{"compound": "BiCsF6Rb2", "space_group": "R3", "system": "neutral H in an interstitial position (H_i), 40-atom host supercell, chemical potentials taken from the elemental phases", "method": "r2SCAN", "remark": "doubtful: it includes the strain energy of another functional's geometry", "formation enthalpy [eV]": 2.11}
{"compound": "As2NiU", "space_group": "P4/nmm", "system": "neutral interstitial As (As_i), 32 atoms per supercell", "method": "r2SCAN", "D(E) averaged from about 0.4 eV below to about 0.4 eV above EF [states/eV per atom]": 0.862, "spin polarisation near the Fermi level [%]": -2.05, "net μ_spin per cell [μB]": 1.086, "maximum atom-resolved spin moment [μB]": 2.112}